DFT (r2SCAN) predicts that Al substitution for Hf at the (110) twin boundary in m-HfO₂ (substituting on the most compressed Hf site, charge -1, one solute atom per 1.15 nm²) (remark: not checked against measurements; no finite-size charge correction) has a solute binding energy relative to a substitutional site in bulk HfO₂, negative if bound of -0.16 eV.